Computed values

With RPBE//rev-vdW-DF2, we obtain for the breakup of surface-bound HCO into surface-bound CH and O fragments on (021)-oriented, Si-terminated C49 TiSi2 (crystal axes chosen so that a < c < b) (remark: not checked against measurements) a surface reaction energy ΔE, each adsorbate in its own cell of -1.72 eV. With RPBE//rev-vdW-DF2, we obtain for CH3C* → CH3* + C* on Al/Co-terminated CoAl(110) (remark: not checked against measurements) a surface reaction energy ΔE, each adsorbate in its own cell of 0.87 eV. Calculations on fluorine abstraction from adsorbed Al(CH3CH(CH2)CH3)2F by the aluminum/nickel-terminated (110) face of NiAl to leave Al(CH3CH(CH2)CH3)2 and F on the surface with RPBE//rev-vdW-DF2 (remark: this method puts whole depositions too far uphill) yield a surface reaction energy ΔE, each adsorbate in its own cell of 0.46 eV. With HSE06-D3(BJ)//r²SCAN+rVV10, we obtain for the reaction O-H* + O-Zr(C5H5)(NMe2)2* → (O)2Zr(C5H5)(NMe2)* + HNMe2 (later ligand exchange; following O-H* + ZrCp(NMe2)3 → O-Zr(C5H5)(NMe2)2* + HNMe2; the grafted Zr is bonded to two O of the surface) on hydroxylated m-ZrO2(-111) with 4.5 bridging OH groups per nm² (1.33 nm² cell) (remark: not checked against measurements; may be largely strain) an energy change of reaction, final state = separated products of 0.62 eV, a reaction energy to the adsorbed products, before desorption of 0.11 eV and a desorption energy of the volatile product of 0.50 eV. Calculations on the surface reaction MoO(ads) → Mo(ads) + O(ads) on Si-terminated Mo3Si(110) with optB88-vdW//rev-vdW-DF2 (remark: this method puts whole depositions too far uphill) yield a surface reaction energy ΔE, each adsorbate in its own cell of 0.62 eV. Calculations on breakdown of CCO already adsorbed on iridium (111) into CO* and adsorbed C with rev-vdW-DF2 (remark: not checked against measurements) yield a surface reaction energy ΔE, each adsorbate in its own cell of -0.76 eV. Calculations on scission of surface-bound CH2C into surface-bound CH2 and a carbon adatom on the Al termination of Al3Ta(110) with rev-vdW-DF2 (remark: not checked against measurements) yield a surface reaction energy ΔE, each adsorbate in its own cell of 0.90 eV. With RPBE//r²SCAN+rVV10, we obtain for the reaction SiH2CH3* → SiH(CH3)* + H* (decomposition of an adsorbed fragment; the group's H moves to a surface Ge atom that is three or more bonds from its site, and its Si atom bonds to a surface Ge atom that is two bonds from its site) at the two atoms of one dimer (Ge-SiH2CH3 and Ge-H) on otherwise clean silicon (001)-(2×1) surface whose top atomic layer is germanium (2.36 nm² cell) (remark: not checked against measurements) a reaction energy to the product, at the best site found of 0.02 eV. With ωB97M-V//r²SCAN+rVV10 with a CCSD(T) cluster correction, we obtain for the reaction O-H* + O-SiH2I* → (O)2SiH2* + HI (later ligand exchange; following O-H* + SiH2I2 → O-SiH2I* + HI; the grafted Si is bonded to one O of the surface) on amorphous SiO2 with a surface OH concentration of 4.1 per nm² (1.45 nm² cell) (remark: not checked against measurements; one patch of a glass that a learned potential made) an energy change of reaction, final state = separated products of 0.08 eV, a reaction energy to the adsorbed products, before desorption of -0.18 eV and a desorption energy of the volatile product of 0.26 eV. Calculations on the reaction Si-O + HF → Si-F + H-O of one molecule with one Si-O bond in a-MgSiO3 (mean over 3 typical bonds) with r²SCAN on r²SCAN+rVV10 geometries (remark: the same calculation in r2SCAN+rVV10 missed its lab check on reaction energies; a learned potential made the glass; the search is unsure in glasses with a metal; many such bonds gave no path; at some sites the attacked bond doesn't fully break; at some sites the search may have missed a lower form) yield an energy of reaction from the separated gas molecule and glass, negative when energetically favored of -0.21 eV. With optB88-vdW//rev-vdW-DF2, we obtain for CH2OH(a) → CHOH(a) + H(a) on the Rh(211) facet (remark: not checked against measurements) a surface reaction energy ΔE, each adsorbate in its own cell of -0.31 eV. Calculations on the elementary step HCN* → CH* + N* on N-covered Ru(0001) with 5.9 preadsorbed N atoms per nm² (1.02 nm² cell) with rev-vdW-DF2 (remark: not checked against measurements) yield a surface reaction energy ΔE, each adsorbate in its own cell of -0.32 eV. With optB88-vdW//rev-vdW-DF2, we obtain for the dissociation of adsorbed CH3CH(CH3)CH(CH3)CH3 into adsorbed CH3CH(CH3)C(CH3)CH3 and adsorbed H on the Ru/Si-terminated (110) surface of CsCl-type RuSi (remark: not checked against measurements) a surface reaction energy ΔE, each adsorbate in its own cell of 0.66 eV. With rev-vdW-DF2, we obtain for the reaction SiH2CH2CHCH2* → SiHCH2CHCH2* + H* on Si-terminated MnP-type RhSi(011) (axes b < a < c) (remark: not checked against measurements) a surface reaction energy ΔE, each adsorbate in its own cell of -0.19 eV. With ωB97M-V//r²SCAN+rVV10, we obtain for the reaction O-H* + O-GaMe2* → (O)2GaMe* + CH4 (later ligand exchange; following O-H* + GaMe3 → O-GaMe2* + CH4; the grafted Ga is bonded to one O and one OH of the surface) on hydroxylated wurtzite ZnO(0001) with 5.6×10¹⁴ cm⁻² bridging OH groups (1.08 nm² cell) (remark: not checked against measurements; may be largely strain; the polar slab has an unscreened field) an energy change of reaction, final state = separated products of 0.45 eV, a reaction energy to the adsorbed products, before desorption of 0.12 eV and a desorption energy of the volatile product of 0.33 eV. With r²SCAN+rVV10, we obtain for the reaction [C4H12NSi]* + Mo(cht)(CO)3 → [C4H12NSi]Mo(cht)(CO)2* + CO (Mo(cht)(CO)3 = tricarbonyl(cycloheptatriene)molybdenum) at a full inhibitor layer of bis(dimethylamino)dimethylsilane (bound by SiMe2(NMe2)2 + H* → SiC4H12N* + C2H7N; 1.8 per nm²), less one molecule per cell, on OH-terminated amorphous Al2O3 (7.2 OH nm⁻²) (1.11 nm² cell) (remark: not checked against measurements; one patch of a glass that a learned potential made; the slab has a lower form) a ΔE_rxn (separated reactants → separated products) of 0.62 eV.